First-principles data

formula	symmetry	case	observed	method	remark	calculated band gap [eV]
La₂SnBr₂	R3̄m	+1% equibiaxial strain in (0001)	-	HSE12	-	0.79
Ti3TaMn4	Fmmm	-	-	vdW-DF3-opt1	-	0.00
CsPbInCl₆	P312	-1.5% equibiaxial strain in (0001)	-	hybrid DFT (HSE06)	-	4.58
Bi₂O₃	P4̄2₁c	-	band gap 2.58 eV (β, tetragonal)	DFT (PBEsol)	-	1.35
In₃GaTeS₃	Pm	+1% (001) biaxial strain, out-of-plane dimension fixed	-	hybrid DFT (HSE06)	-	1.85
GdRu₂Si₂	I4/mmm	-	-	PBEsol+DMFT	4f levels left out	0.00
CsK₂InBr₄	I4/mmm	external pressure of 1 GPa	-	hybrid DFT (HSE06)	-	3.22
FeNiCo₁₆	C2/m	-	-	hybrid DFT (HSE06)	-	0.00
K₃Rb₃H₄Br₂	C2	-	-	HISS	-	4.94
Ti₃InN₂	P6₃/mmc	external pressure of 16 GPa	-	BEEF-vdW	-	0.00
UPt₂In	I4/mmm	+3% equibiaxial strain in (001)	-	HISS	-	0.00
Pd₂C	I4/mcm	-	-	PBEsol+SOC	-	0.00
YIr₂Ge₂	P4/nmm	-	-	hybrid DFT (HSE06)	-	0.00
L10 CoPt	-	-0.75% equibiaxial strain in (001)	unstrained CoPt (phase not stated): band gap 0 eV (metallic, no gap)	HSE03	-	0.00
NaRuO₃	R3̄c	-	-	AM05	not the ground state	0.00
AuInS₂	P4₂/m	+0.5% equibiaxial strain in (001)	-	DFT (r2SCAN)	doubtful: it relaxed to a cell whose proportions differ from the given one's by over 8%	3.13
HfZrSn₂S₈	C2/m	+1.2% equibiaxial strain in (001)	-	HSE06@PBE	-	1.11
Sb₈SeS₅	C2/m	constrained to the Bi₈SeS₅ lattice	-	rev-vdW-DF2	-	0.00
PbZn₂O₃	Immm	-	-	DFT (r2SCAN)	-	2.04
CaYSe₂	P4/mmm	-	-	AM05	-	0.00
AgAlTiTe₄	I4̄	constrained to the AgAlSnTe₄ lattice	-	DFT (PBEsol)	-	0.55
Ti₃SnO₈	P2	+0.75% [100] uniaxial strain	-	hybrid DFT (HSE06)	-	3.99
Nb₂NiBi	P2₁/m	-	-	hybrid DFT (HSE06)	-	0.00
Pt₃Mn₄	R3	external pressure of 20 GPa	-	HSE12s	not the ground state	0.00